DFT results

B20 CoSi (P213, cubic) / r2SCAN meta-GGA / mean on site force constant (Co): 218 N/m / mean on site force constant (Si): 206 N/m
ErAu3Al7 (R-3c) / r2SCAN meta-GGA / mean on site force constant (Er): 90 N/m / mean on site force constant (Au): 154 N/m / mean on site force constant (Al): 114 N/m
TiMnRhGe (F-43m) / r2SCAN meta-GGA / mean on site force constant (Ti): 198 N/m / mean on site force constant (Mn): 190 N/m / mean on site force constant (Rh): 223 N/m / mean on site force constant (Ge): 169 N/m
BaSrAgBi (F-43m, cubic) / r2SCAN+rVV10 / mean on site force constant (Ba): 56 N/m / mean on site force constant (Sr): 42 N/m / mean on site force constant (Ag): 16 N/m / mean on site force constant (Bi): 59 N/m
CaNi2TeO6 (R3, rhombohedral) / r2SCAN+U / mean on site force constant (Ca): 161 N/m / mean on site force constant (Ni): 186 N/m / mean on site force constant (Te): 708 N/m / mean on site force constant (O): 222 N/m
AgMg2InS4 (I-42m, tetragonal) / r2SCAN meta-GGA / mean on site force constant (Ag): 44 N/m / mean on site force constant (Mg): 108 N/m / mean on site force constant (In): 168 N/m / mean on site force constant (S): 130 N/m
NaLi2LaP2 (P-3m1, trigonal) / r2SCAN meta-GGA / mean on site force constant (Na): 49 N/m / mean on site force constant (Li): 48 N/m / mean on site force constant (La): 104 N/m / mean on site force constant (P): 89 N/m
Sr2Co(BO3)2 (C2/m, monoclinic) / r2SCAN+U / mean on site force constant (Sr): 121 N/m / mean on site force constant (Co): 164 N/m / mean on site force constant (B): 606 N/m / mean on site force constant (O): 294 N/m
full-Heusler Ru2TiSi / r2SCAN meta-GGA / mean on site force constant (Ru): 267 N/m / mean on site force constant (Ti): 231 N/m / mean on site force constant (Si): 153 N/m
LaMg2VN4 (Pmn21, orthorhombic) / r2SCAN meta-GGA / mean on site force constant (La): 183 N/m / mean on site force constant (Mg): 157 N/m / mean on site force constant (V): 585 N/m / mean on site force constant (N): 231 N/m
Ba2MgC6O6N6 (R-3, rhombohedral) / r2SCAN meta-GGA / mean on site force constant (Ba): 93 N/m / mean on site force constant (Mg): 131 N/m / mean on site force constant (C): 846 N/m / mean on site force constant (O): 384 N/m / mean on site force constant (N): 598 N/m
CaLu2O4 (Cmcm, orthorhombic) / r2SCAN meta-GGA / mean on site force constant (Ca): 124 N/m / mean on site force constant (Lu): 259 N/m / mean on site force constant (O): 161 N/m
BaBiMgF7 (P21/c) / r2SCAN meta-GGA / mean on site force constant (Ba): 89 N/m / mean on site force constant (Bi): 231 N/m / mean on site force constant (Mg): 197 N/m / mean on site force constant (F): 88 N/m
Al2CO (I-42d) / r2SCAN meta-GGA / mean on site force constant (Al): 286 N/m / mean on site force constant (C): 380 N/m / mean on site force constant (O): 188 N/m
K2CdSb(SH)S3 (P-1, triclinic) / r2SCAN+rVV10 / mean on site force constant (K): 27 N/m / mean on site force constant (Cd): 101 N/m / mean on site force constant (Sb): 186 N/m / mean on site force constant (H): 139 N/m / mean on site force constant (S): 124 N/m
Ba2CaWO6 (I4/m, tetragonal) / r2SCAN meta-GGA / mean on site force constant (Ba): 86 N/m / mean on site force constant (Ca): 177 N/m / mean on site force constant (W): 586 N/m / mean on site force constant (O): 183 N/m